bare rutile TiO2(110), S atom (in SH; bonded to H, and to Ti of the surface; accepting an H bond from O) of the adsorbed product of the step H2S → SH* + H* (H2S dissociates at a bond to H), coverage 0.87 per nm² | HSE06 ΔSCF on r2SCAN+rVV10 geometries (remark: not checked against measurements; the product may have lower forms) | S 2p3/2 chemical shift referenced to the sulfur atom bonded to 2 H in the free H2S molecule: -2.69 eV
bare Co(0001) surface, S atom (bonded to H and C, and to 2 Co of the surface) of intact adsorbed BuSH, adsorbed at an areal density of 1.19/nm² | r2SCAN ΔSCF on r2SCAN+rVV10 geometries (remark: not checked against measurements; at best metastable, as a reacted form is lower) | core-level S 2p3/2 binding-energy shift (relative to S bonded to H and C in gaseous BuSH, after adding the adsorbate-free surface's work function): -0.20 eV | initial-state part of the S 2p3/2 shift (relative to S bonded to H and C in gaseous BuSH, after adding the adsorbate-free surface's work function): 3.01 eV | final-state (screening) part of the S 2p3/2 shift (relative to S bonded to H and C in gaseous BuSH, after adding the adsorbate-free surface's work function): -3.21 eV
Ge(100)-p(2×2) (clean, buckled dimers), S atom (bonded to H and C, and to Ge of the surface) of intact adsorbed BuSH, adsorbed at an areal density of 0.78/nm² | r2SCAN ΔSCF on r2SCAN+rVV10 geometries (remark: not checked against measurements; less sure, as electrons probably drifted into a level that the hole pulls down) | core-level S 2p3/2 binding-energy shift (relative to S bonded to H and C in gaseous BuSH): -0.06 eV | final-state (screening) part of the S 2p3/2 shift (relative to S bonded to H and C in gaseous BuSH): -2.61 eV
pristine α-Al2O3(1-102), S atom (in C2H5S; bonded to C, and to Al of the surface; accepting an H bond from O) of reacted EtSH (split into C2H5S (on Al) and H (on O)), adsorbed at an areal density of 0.82/nm² | HSE06 ΔSCF on r2SCAN+rVV10 geometries (remark: not checked against measurements; other products may be lower) | S 2p3/2 binding energy minus that of S attached to H and C in gaseous CH3CH2SH: -2.54 eV
clean (110)-oriented GaAs surface, S atom (in SH; bonded to H, and to Ga of the surface) of the adsorbed product of the step H2S → SH* + H* (H2S dissociates at a bond to H), adsorbed at an areal density of 0.74/nm² | HSE06 ΔSCF on r2SCAN+rVV10 geometries (remark: not checked against measurements; the product may have lower forms) | S 2p3/2 chemical shift referenced to the sulfur atom bonded to 2 H in the free H2S molecule: -3.91 eV
bare Cu(100) surface, S atom (in F3S, which has no bond to the surface; bonded to 3 F) of reacted SF6 (split into F3S (with no bond to the surface) and 3 × F (on Cu)), adsorbed at an areal density of 0.99/nm² | PBEsol ΔSCF on r2SCAN+rVV10 geometries (remark: not checked against measurements; other products may be lower; a charge-transfer final state, so the main line may lie higher) | S 2p3/2 BE shift from S with 6 bonded F neighbors in SF6 vapor (WF of the adsorbate-free surface added): -6.58 eV